AM05 gives the (11-20) surface of La2Pt3PdSn2 (space group P3m1) (11.5 Å film) a DOS near E$_F$ (about ±0.2 eV) of 0.695 states/eV per atom. PET-OMAD-S (machine-learned potential) gives rhombohedral BaLa$_3$ (space group R$\bar{3}$m) an average volume per atom of 38.1 Å³ per atom.